## MgSc2Ga2 [P4/mbm], (100) surface, thickness t = 10.8 Å
LDA results
D(E) averaged from about 0.2 eV below to about 0.2 eV above E_F: 0.925 states/eV per atom

## ZrO2 [Pca21], (100) surface, 13.1 Å film
r²SCAN results
CBM depth below vacuum: 3.5 eV
lab value: ZrO2 (phase not stated): electron affinity 2.5 eV

## RhCuAl4 [I422], (100) surface, thickness t = 5.9 Å
LDA results
surface energy γ: 1.8 J/m^2

## ordered TiSi0.5Ge1.5 [P2/c]
LDA results
D(E) averaged from about 0.4 eV below to about 0.4 eV above E_F: 0.372 states/eV per atom

## MnCoPdNi5 [P4/mmm]
PBEsol results
cell parameter a: 3.570 Å
lattice constant c: 7.072 Å
volumetric mass density: 9.467 g cm⁻³
mean nearest-neighbour (NN) spacing: 2.455 Å
avg. distance from Co to its 12 NNs: 2.463 Å

## YSc [P-6m2], at a (0001) biaxial strain of -2.4%
rVV10 results
D(E) averaged from about 0.4 eV below to about 0.4 eV above E_F: 1.694 states/eV per atom

## WSeTe [P63mc], sheet, 2-layer-thick film
LDA results
remark: doubtful
CBM depth below vacuum: 4.9 eV

## Zr2TiN3 [I4/mmm], (001) surface, thickness t = 6.8 Å
PBE results
D(E) averaged from about 0.2 eV below to about 0.2 eV above E_F: 0.429 states/eV per atom

## ordered GeS0.5Se0.5 [P21/m]
PBEsol results
remark: doubtful: it includes the strain energy of another functional's geometry
E_f: -0.2 eV/atom

## PdNiSi2 [Pmc21], neutral Pd antisite on the Ni site (PdNi), 32-atom supercell, referenced to the pure elements
PBE results
energy of formation: 0.1 eV

## GaAl5PAs5 [Pm]
LDA results
calculated largest energy gap near the Fermi level: 1.304 eV
calculated energy gap between occupied and unoccupied states: 1.304 eV

## SrPdCdGa2 [P4/nmm], (100) surface, thickness t = 4.4 Å
PBEsol results
vacuum work function: 3.1 eV